Simulation summary

r²SCAN+rVV10 predicts that Ca-substituted perovskite SrTiO3 (3 Ca on Sr sites per 8 formula units) (one quasi-random cell, stress-free, space group Pm) (remark: not checked against measurements) has an average Ca bond length of 2.574 Å, a shortest Ca bond length of 2.413 Å, an effective coordination number (ECoN) of Ca of 9.1, a maximum displacement of calcium atoms from their ideal sites of 0.23 Å, an average Sr bond length of 2.679 Å and a shortest Sr bond length of 2.484 Å.

r²SCAN+rVV10 predicts that α-PbO2-type TiO2 with 2 Ca for Ti and 2 O vacancies in 8 formula units (lowest in energy of the arrangements tried, cell shape and volume relaxed, space group P1) (remark: not checked against measurements; the α-PbO2-type cell is probably only metastable; the α-PbO2-type cell is partly reconstructed; the α-PbO2-type cell's phonons weren't tested) has an average Ca bond length of 2.334 Å, an effective coordination number (ECoN) of Ca of 6.2, an average Ti bond length of 1.896 Å and an effective coordination number (ECoN) of Ti of 4.8.

r²SCAN+rVV10 gives the Ruddlesden-Popper phase Ca2TiO4 ((001) film, +2% epitaxial strain, P42/ncm structure) (remark: not checked against measurements) an average Ca bond length of 2.432 Å, a shortest Ca bond length of 2.236 Å, an effective coordination number (ECoN) of Ca of 6.4, a maximum displacement of calcium atoms from their ideal sites of 0.14 Å, an average Ti bond length of 1.952 Å and a shortest Ti bond length of 1.939 Å.

r²SCAN+rVV10 predicts that Sn-substituted perovskite CaTiO3 (7 Sn on Ti sites per 8 formula units) (one quasirandom arrangement, vanishing stress tensor, sp. gr. P-1) (remark: not checked against measurements) has an average Ca bond length of 2.433 Å, a shortest Ca bond length of 2.301 Å, an effective coordination number (ECoN) of Ca of 6.7, a maximum displacement of calcium atoms from their ideal sites of 0.34 Å, an average Sn bond length of 2.058 Å and a shortest Sn bond length of 2.046 Å.

r²SCAN+rVV10 gives perovskite-phase CaTiO3 with 1 aluminum substituted for titanium and 1 hydrogen interstitial for every 8 formula units (lowest in energy of the arrangements tried, cell shape and volume relaxed, space group P1) (remark: not checked against measurements) an average Ca bond length of 2.460 Å, a shortest Ca bond length of 2.298 Å, an effective coordination number (ECoN) of Ca of 7.7, a maximum displacement of calcium atoms from their ideal sites of 0.36 Å, an average Ti bond length of 1.949 Å and a shortest Ti bond length of 1.813 Å.